r2SCAN on HSE06 geometries run on diamond cubic Si in Fd-3m, C on Si's site next to N on Si's site, charge 0, spin 1/2, about C3v symmetry, nucleus: Si with 4 Si at 2.35 to 2.40 Å, 3.74 Å from the atom with the most spin, mean of 6 alike (remark: sensitive to the k-mesh; the isotropic part lacks core polarization) finished: isotropic HFCC of ²⁹Si = -8.82 MHz, ²⁹Si dipolar hyperfine coupling T (A∥ = a_iso + 2T) = -1.68 MHz